Simulation summary

formula  case  method  remark  result
O vacancy with added SH near the a-SiO<sub>2</sub>/a-InGaZnO<sub>4</sub> interface  d<sub>int</sub> = 1.3 Å (in a-InGaZnO<sub>4</sub>, from interface #1)  HSE06  one site in one model; a metastable level; the glass itself may hold the carrier; the passivant doesn't stay bonded at the defect; includes a wider rearrangement of the stack; an unsure charge correction; this method missed its lab check  thermodynamic transition level ε(+4/+3) relative to the valence band maximum of amorphous InGaZnO<sub>4</sub> 0.90 eV
C_O point defect close to the interface of amorphous HfO<sub>2</sub> on amorphous InGaZnO<sub>4</sub>  d<sub>int</sub> = 6.1 Å (in a-InGaZnO<sub>4</sub>, from interface #1)  HSE06  one site in one model; one charge is only metastable; the glass itself may hold the carrier; includes a wider rearrangement of the stack; an unsure charge correction; this method missed its lab check  thermodynamic transition level ε(+6/+4) relative to the valence band maximum of amorphous InGaZnO<sub>4</sub> 3.54 eV
C on O's site with added H near the interface of amorphous Al2O3 on amorphous InGaZnO4  6.9 Å into the amorphous InGaZnO4 from interface 1  HSE06  one site in one model; one charge is only metastable; the glass itself may hold the carrier; the passivant doesn't stay bonded at the defect; includes a wider rearrangement of the stack; an unsure charge correction; its depth differs with its charge; this method missed its lab check  thermodynamic transition level ε(+7/+5) relative to the valence band maximum of amorphous InGaZnO<sub>4</sub> 3.35 eV